First-principles data

[the study of doping limits (r²SCAN+rVV10, against HSE06's band edges)] HgZn2SeS2 (Cmc2_1, No. 36): CBM energy minus n-type Fermi-level pinning energy = 0.05 eV, EF − EV at the p-type doping limit = -0.28 eV
[the study of adsorption in HSE06 (starting from r²SCAN's structures)] NiO (Fm-3m, No. 225), (1 0 0)-oriented surface, slab: large: HSE06 ΔE_ads(H) = 1.06 eV